Simulation summary

formula; space group; system; functional; remark; result
WPr₇Cs₂₄O₂₄; Cm; -; r²SCAN0; "4f moments left out; the magnetic order is undecided"; "highest magnetic moment on any atom 0.22 Bohr magnetons; magnetisation μ0M 0.01 T"
Na₃SiTe₃; P2₁/c; start: r²SCAN; GW (G0W0 from r²SCAN); -; computed E_gap 3.45 eV